Within PBEsol, RbCsCd2As2 (space group P-3m1) is found to have a second-order elastic constant C44 of 11.98 GPa, a νH of 0.242, a longitudinal wave speed cL in a polycrystal of 3.186 km s⁻¹, a transverse wave speed cT in a polycrystalline solid of 1.860 km s⁻¹ and a Debye temperature ΘD from the average sound velocity of 191.9 K.
Within PET-OMat-S (machine-learned potential), Ti2RhPtZn2 (space group P-6m2) is found to have a second-order elastic constant C44 of 17.39 GPa, a νH of 0.390, a longitudinal wave speed cL in a polycrystal of 4.528 km s⁻¹, a transverse wave speed cT in a polycrystalline solid of 1.923 km s⁻¹ and a Debye temperature ΘD from the average sound velocity of 262.9 K.
Within MACE-MPA-0 (machine-learned potential), trigonal ZrVN (zirconium vanadium nitride) (space group P3m1) is found to have a second-order elastic constant C44 of 16.06 GPa, a νH of 0.392, a longitudinal wave speed cL in a polycrystal of 5.314 km s⁻¹, a transverse wave speed cT in a polycrystalline solid of 2.244 km s⁻¹ and a Debye temperature ΘD from the average sound velocity of 318.8 K.
Within PET-OMAD-S (machine-learned potential), LaCaCu2Ga2 (space group P-3m1) (remark: doubtful: it relaxed to a cell whose proportions differ from the given one's by over 8%) is found to have a second-order elastic constant C44 of 23.89 GPa, a νH of 0.338, a longitudinal wave speed cL in a polycrystal of 3.651 km s⁻¹, a transverse wave speed cT in a polycrystalline solid of 1.804 km s⁻¹ and a Debye temperature ΘD from the average sound velocity of 221.1 K.
rhombohedral InAl4P4Sb (space group R3m) was studied in PET-MAD-S 1.6+D3(BJ) (machine-learned potential), where its second-order elastic constant C44 equals 33.64 GPa, its νH equals 0.280, its Vickers hardness HV from an empirical formula equals 5.533 GPa, its longitudinal wave speed cL in a polycrystal equals 5.933 km s⁻¹, its transverse wave speed cT in a polycrystalline solid equals 3.280 km s⁻¹ and its Debye temperature ΘD from the average sound velocity equals 383.5 K.
cubic Li-Ta-Ru-Pb compound LiTaRuPb (space group F-43m) was studied in PBEsol, where its second-order elastic constant C44 equals 77.86 GPa, its νH equals 0.330, its longitudinal wave speed cL in a polycrystal equals 4.355 km s⁻¹, its transverse wave speed cT in a polycrystalline solid equals 2.192 km s⁻¹ and its Debye temperature ΘD from the average sound velocity equals 290.6 K.
Within PBEsol, tetragonal MgCu2GeSe4 (space group I-42m) is found to have a second-order elastic constant C44 of 31.61 GPa, a νH of 0.341, a longitudinal wave speed cL in a polycrystal of 4.342 km s⁻¹, a transverse wave speed cT in a polycrystalline solid of 2.132 km s⁻¹ and a Debye temperature ΘD from the average sound velocity of 253.3 K.
ScZrS (space group P4/nmm) was studied in SevenNet-0 (machine-learned potential), where its second-order elastic constant C44 equals 21.25 GPa, its νH equals 0.362, its longitudinal wave speed cL in a polycrystal equals 5.323 km s⁻¹, its transverse wave speed cT in a polycrystalline solid equals 2.474 km s⁻¹ and its Debye temperature ΘD from the average sound velocity equals 306.6 K.
Within PET-OMAD-S+D3(BJ) (machine-learned potential), rhombohedral Na4HgSb2 (sodium mercury antimonide) (space group R-3m) is found to have a second-order elastic constant C44 of 4.06 GPa, a νH of 0.303, a longitudinal wave speed cL in a polycrystal of 2.739 km s⁻¹, a transverse wave speed cT in a polycrystalline solid of 1.457 km s⁻¹ and a Debye temperature ΘD from the average sound velocity of 154.8 K.
Within PBEsol, NiCuGaAl (space group F-43m) is found to have a second-order elastic constant C44 of 100.7 GPa, a directionally averaged bare plasma frequency of 7.396 eV, a mean ρ0 × λ over crystal directions of 9.462 10⁻¹⁶ Ω m² and a νH of 0.359.
Within MACE-MPA-0 (machine-learned potential), rhombohedral WMoO6 (tungsten molybdenum oxide) (space group R3m) is found to have a second-order elastic constant C44 of 30.61 GPa, a νH of 0.341, a longitudinal wave speed cL in a polycrystal of 5.644 km s⁻¹, a transverse wave speed cT in a polycrystalline solid of 2.774 km s⁻¹ and a Debye temperature ΘD from the average sound velocity of 379.1 K.
Within GFN1-xTB (tight binding), tetragonal Be5Se2Te3 (space group I-4m2) is found to have a second-order elastic constant C44 of 77.01 GPa, a νH of 0.215, a longitudinal wave speed cL in a polycrystal of 5.828 km s⁻¹, a transverse wave speed cT in a polycrystalline solid of 3.513 km s⁻¹ and a Debye temperature ΘD from the average sound velocity of 428.0 K.